Simulation summary

We ran HISS on O-vacancy defect near the interface of an amorphous Al₂O₃ film on amorphous InGaZn₄O₇ (3.9 Å into the amorphous Al2O3 from interface 2, at a site bonded to 4 Al) (remark: one site in one model; shallow levels aren't counted; a nearby site is lower; a lower state of another sort isn't counted; a lower structure may be missing) and found that its charge state stable throughout the band gap of amorphous InGaZn₄O₇ is 2 e.
When hydrogen interstitial near the heterointerface of an amorphous HfO₂ film on amorphous InGaZn₄O₇ (3.4 Å into the amorphous InGaZn4O7 from interface 1, bonded to 1 O at charge +1, bonded to 2 Zn at charge -1) is calculated with HISS (remark: one site in one model; shallow levels aren't counted), the charge state stable throughout the band gap of amorphous InGaZn₄O₇ is 1 e.